With ωB97X-D3(BJ), we obtain for gaseous Pt(MeCp)Me2(NH2) (name: amidodimethyl(methylcyclopentadienyl)platinum) a Hirshfeld charge of the platinum atom of 0.52 e, a MeCp Hirshfeld charge of -0.07 e, a Hirshfeld charge on each CH3 ligand of -0.13 e and a stockholder (Hirshfeld) charge on the amido ligand of -0.20 e.